Crystal & System & Method & Remark & Result \\
\hline
Ni_4 cluster on the hydroxylated (-111) surface of monoclinic HfO₂ with 2.3 nm⁻² terminal OH and 2.3 nm⁻² bridging OH & lowest-energy isomer identified, without surface reaction & HSE06+D3(BJ)//r2SCAN+rVV10 & the same calculation in r2SCAN+rVV10 missed its lab check & binding energy per atom against isolated adatoms (positive if bound) 0.57 eV; binding energy per atom against free atoms (positive if bound) 2.59 eV; energy to split into adsorbed clusters of 2 and 2 atoms 0.90 eV \\
Ta5 supported on trimethylsilylated α-cristobalite SiO₂(101) with OSiMe3 and OH surface densities of 2.4 and 2.4 nm⁻², respectively & lowest-energy isomer identified, without surface reaction & rev-vdW-DF2 & the same calculation in r2SCAN+rVV10 missed its lab check; an atom lies within the surface; may include a change of the surface itself; rests on an intact structure that is metastable against reacting with the surface; a cluster reacted with the surface in this method; the flat form isn't level & binding energy per atom against isolated adatoms (positive if bound) 4.45 eV; energy to detach one atom as an isolated adatom 6.19 eV \\
a 3-atom Sn cluster on monolayer 1T-HfS2 & lowest form found, unreacted with the surface & r2SCAN+rVV10 & this method missed its lab check & binding energy per atom against isolated adatoms (positive if bound) 0.34 eV; energy to detach one atom as an isolated adatom 0.83 eV; binding energy per atom against free atoms (positive if bound) 2.32 eV \\
a 3-atom Pd cluster on bare Si(100), with buckled dimers (p(2×2)) & lowest form found, unreacted with the surface & r2SCAN+rVV10 & this method missed its lab check; an atom lies within the surface; includes the cost of raising sunken adatoms to the surface; the intact adatom is only metastable; rests on an intact structure that is metastable against reacting with the surface; the flat form isn't level & binding energy per atom against isolated adatoms (positive if bound) 0.10 eV; energy to detach one atom as an isolated adatom 0.29 eV \\